First-principles data

Task: estimate the transition-state theory on r²SCAN+rVV10 result for the reaction N-H* + MoCl5 → N-MoCl4* + HCl at a full inhibitor layer of 1,2-ethanedithiol (bound by ethanedithiol + NH2* → C2H5S2* + NH3; 3.4 per nm²) on amorphous Si₃N₄ with surface densities of 4.3 NH₂ and 4.3 NH per nm² (1.16 nm² supercell, gas pressure 10 Pa) (remark: not checked against measurements; its edge-sharing tetrahedra may be unusually reactive; one patch of a glass that a learned potential made; the reference layer relaxed to a lower form; the slab has a lower form; with estimated vibrations).
Answer: log10 of the net rate per site in s⁻¹, ignoring competing reactions (250 °C) -14.5, log10 of the net rate per site in s⁻¹, ignoring competing reactions (400 °C) -11.7 and log10 of the net rate per site in s⁻¹, ignoring competing reactions (550 °C) -9.9

Task: estimate the transition-state theory on optB88-vdW//r²SCAN+rVV10 result for the reaction O-H* + MoOF4 → O-MoOF3* + HF at a full inhibitor layer of acetic acid (bound by AcOH + OH* → C2H3O2* + H2O; 3.4 per nm²) on amorphous SiO2 with 4.1 OH per nm² (1.45 nm² cell, gas at 10 Pa) (remark: not checked against measurements; one patch of a glass that a learned potential made; the slab has a lower form; with estimated vibrations).
Answer: log10 of the net rate per site in s⁻¹, ignoring competing reactions (250 °C) -8.0, log10 of the net rate per site in s⁻¹, ignoring competing reactions (400 °C) -6.4 and log10 of the net rate per site in s⁻¹, ignoring competing reactions (550 °C) -5.3

Task: estimate the transition-state theory on rev-vdW-DF2//r²SCAN+rVV10 result for the reaction Ru(EtCp)2 → Ru(EtCp)* + EtCp* (Ru(EtCp)2 = bis(ethylcyclopentadienyl)ruthenium) at a full inhibitor layer of ethanol (bound by EtOH → C2H5O* + ½ H2; 5.9 per nm²), less one molecule per cell, on bare Mo(110) surface (1.54 nm² supercell, gas pressure 10 Pa) (remark: not checked against measurements; a product has no bond to the surface, and might desorb; a spectator ligand has slipped on or left its metal; from a constrained structure, not a true saddle; the product can fall back, so it assumes a further step that takes 1 s; the reference layer relaxed to a lower form; the top may be a constrained point on the way into the layer; with estimated vibrations).
Answer: log10 of the net rate per site in s⁻¹, ignoring competing reactions (150 °C) -21.9, log10 of the net rate per site in s⁻¹, ignoring competing reactions (250 °C) -20.3 and log10 of the net rate per site in s⁻¹, ignoring competing reactions (350 °C) -19.3

Task: estimate the transition-state theory on r²SCAN+rVV10 result for the reaction Ru(PhEt)(Et-chd) → Ru(PhEt)* + Et-chd* (Ru(PhEt)(Et-chd) = (1-ethyl-1,4-cyclohexadiene)(ethylbenzene)ruthenium) at a full inhibitor layer of (dimethylamino)trimethylsilane (bound by SiMe3(NMe2) → SiC5H14N* + ½ H2; 1.9 per nm²), less one molecule per cell, on bare Ru(0001) (1.57 nm² cell, gas at 10 Pa) (remark: not checked against measurements; a by-product's leaving isn't counted; from a constrained structure, not a true saddle; the inhibitors move aside, over an unknown barrier; the product can fall back, so it assumes a further step that takes 1 s; with estimated vibrations).
Answer: log10 of the net rate per site in s⁻¹, ignoring competing reactions (150 °C) -1.6, log10 of the net rate per site in s⁻¹, ignoring competing reactions (250 °C) -1.6 and log10 of the net rate per site in s⁻¹, ignoring competing reactions (350 °C) -1.6

Q: What does transition-state theory on r²SCAN+rVV10 give for the reaction MoO2Cl2 → MoO2Cl* + Cl* at a full inhibitor layer of dichlorodimethylsilane (bound by SiMe2Cl2 → SiC2H6* + 2 Cl*; 2.0 per nm²) on bare W(110) (1.48 nm² cell, gas at 10 Pa) (remark: not checked against measurements; the inhibitors move aside, over an unknown barrier; with estimated vibrations)?
A: The log10 of the net rate per site in s⁻¹, ignoring competing reactions (250 °C) is 4.2, the log10 of the net rate per site in s⁻¹, ignoring competing reactions (400 °C) is 4.1 and the log10 of the net rate per site in s⁻¹, ignoring competing reactions (550 °C) is 3.9.

Q: What does transition-state theory on HSE06-D3(BJ)//r²SCAN+rVV10 give for the reaction O-H* + MoOF4 → O-MoOF3* + HF at a full inhibitor layer of acetic acid (bound by AcOH + OH* → C2H3O2* + H2O; 5.4 per nm²), less one molecule per cell, on non-crystalline Al₂O₃ with 7.2 surface OH groups per square nanometer (1.11 nm² supercell, gas pressure 10 Pa) (remark: not checked against measurements; one patch of a glass that a learned potential made; the reference layer relaxed to a lower form; the slab has a lower form; with estimated vibrations)?
A: The log10 of the net rate per site in s⁻¹, ignoring competing reactions (250 °C) is -7.5, the log10 of the net rate per site in s⁻¹, ignoring competing reactions (400 °C) is -6.1 and the log10 of the net rate per site in s⁻¹, ignoring competing reactions (550 °C) is -5.1.

Task: estimate the transition-state theory on r²SCAN+rVV10 result for the reaction O-H* + HfCp2Cl2 → O-Hf(C5H5)Cl2* + CpH (HfCp2Cl2 = dichlorobis(cyclopentadienyl)hafnium) at a full inhibitor layer of aniline (bound by aniline + OH* → C6H6N* + H2O; 4.2 per nm²), less one molecule per cell, on non-crystalline HfO₂ with 6.7 surface OH groups per square nanometer (1.19 nm² supercell, gas pressure 10 Pa) (remark: not checked against measurements; from a constrained structure, not a true saddle; one patch of a glass that a learned potential made; other bonds change too; with estimated vibrations).
Answer: log10 of the net rate per site in s⁻¹, ignoring competing reactions (150 °C) -21.4, log10 of the net rate per site in s⁻¹, ignoring competing reactions (250 °C) -17.7 and log10 of the net rate per site in s⁻¹, ignoring competing reactions (350 °C) -15.2